Calculated properties

(110)-oriented MnCo3B2 surface [Fmm2], 3.6-Å-thick slab by PBEsol+DMFT => largest screened d-shell local moment in the paramagnetic phase 3.652 μB, max. d-shell μ_inst 3.791 μB
Ca6ZnGa [I4/mmm], neutral point defect Ga_Zn, 32 atoms per supercell, pure elements as reference by DFT (r2SCAN) => formation enthalpy -0.46 eV
V3SiC [Pnma] by r2SCAN+D3(BJ)-ATM => density of states within about 0.4 eV of the Fermi energy 0.579 states/eV per atom
aluminate sodalite Sr4Al6O12S, point defect Sn_Al, 1-in-12 replacement by r2SCAN+D3(BJ) => total magnetization of the cell 1 μB, max. atomic spin moment ms 0.125 μB
UCo3 [C2/m], point defect Fe_Co (site 1 of 3), 1-in-27 replacement by hybrid DFT (HSE06) => density of states within about 0.4 eV of the Fermi energy 0.797 states/eV per atom
MgNi2SbO6 [R3], point defect Cd_Ni (site 2 of 2), 1-in-8 replacement by hybrid DFT (HSE06) (remark: doubtful: it includes the strain energy of another functional's geometry) => substitution energy E_sub 0.37 eV
SrCuTaS4 [P21/m], (110) surface, 9.2 Å film by MGGAC => EA 4.72 eV
ScMn6GaGe5 [P-6m2], neutral Mn-on-Ge antisite (site 3 of 4), 39-atom cell by PBEsol+DMFT => largest screened d-shell local moment in the paramagnetic phase 3.493 μB, max. d-shell μ_inst 3.680 μB
Tl2MoO4 (thallium molybdate) [C2], Mo-site vanadium, 1-in-4 replacement by DFT (r2SCAN) => substitution energy E_sub 0.48 eV
(11-20)-oriented Hf4InGaN2 surface [P-6m2], 8.0-Å-thick slab by optB88-vdW => vacuum work function 3.62 eV
Nb2Co3Sn, slab model of the (10-10) surface, slab thickness of about 9 Å, indexed in the ordered cell, Co atoms nearest the surface replaced with Ni by hybrid DFT (HSE06) => calculated band gap 0.00 eV
ScHf2B6 [P-31m], neutral Sc-on-Hf antisite, 27-atom cell by DFT (r2SCAN) (remark: doubtful) => density of states within about 0.4 eV of the Fermi energy 0.195 states/eV per atom
CrSi4P4 [P1], point defect Pb_P (site 1 of 4), 1-in-16 replacement by DFT-PBEsol => unit-cell edge length a 4.992 Å, b-axis lattice constant 5.673 Å, c lattice constant 6.216 Å, average of the 4 shortest interatomic distances from the doping site 2.597 Å, relative change in volume per atom 2.774 %
ScTeI [Pmmn], two-dimensional crystal, 2 layers thick by HSE06+D3 (remark: doubtful) => average electron effective mass 0.46 mₑ
(001)-oriented V2Al3 surface [P4_132], 6.6-Å-thick slab by r2SCAN+D3(BJ)-ATM => density of states within about 0.2 eV of the Fermi energy 0.871 states/eV per atom
Cd2Ge2P3As [C2], point defect Te_As, 1-in-4 replacement by rev-vdW-DF2 (remark: doubtful: it includes the strain energy of another functional's geometry) => substitution energy E_sub 0.54 eV
Hf6PdAs2 [P31m], neutral As vacancy, 27-atom cell, from the pure elements by DFT-PBEsol => formation enthalpy 4.68 eV
CoAu2CuSn4 [P2/m], point defect Cd_Cu, 1-in-4 replacement by optB88-vdW => density of states within about 0.4 eV of the Fermi energy 0.515 states/eV per atom
AlInGa2PSb3 [Pm] by DFT (r2SCAN) => unit-cell edge length a 7.452 Å, b-axis lattice constant 4.289 Å, c lattice constant 7.493 Å
(100)-oriented arsenopyrite-type rhodium diphosphide surface, 10.6-Å-thick slab by HISS => calculated band gap 0.40 eV; vs measured: bulk RhP2 (P21/c): optical gap = 1.0 eV (300 K, direct, approximate)
W3MoS5Te3 [P3m1], point defect Sc_W (site 1 of 3), 1-in-9 replacement by SevenNet-0 (machine-learned potential) (remark: doubtful: it includes the strain energy of another functional's geometry) => substitution energy E_sub -1.71 eV
Pt2Ag [P2_1/m] by r2SCAN+SOC => density of states within about 0.4 eV of the Fermi energy 0.854 states/eV per atom
(10-10)-oriented CuAuO2 surface [P6_3/mmc], 10.3-Å-thick slab by r2SCAN+D4 => net magnetization 0.01 μ_B/atom
CuFeSb [R3m], (11-20) surface, 6.1 Å film by DFT-PBEsol (remark: doubtful: the cells may differ in a second way, such as a distortion that only some of them made, so their differences needn't come from the stated change) => vacuum work function 4.65 eV